Computed values

At the HSE06 level, the (100) face of calcium silver gallium sulfide CaAg$_{2}$GaS$_{4}$ (No. 121) (13.6 Å thick film) shows a calculated energy band gap of 0.0 eV.

At the PBEsol level, the ytterbium iron sulfide Yb$_{2}$FeS$_{4}$ (No. 227) (remark: doubtful) shows a mean density of states in a window of roughly ±0.4 eV centred on E$_{F}$ of 3.152 states/eV per atom and a spin polarization near the Fermi level of 26.62 %.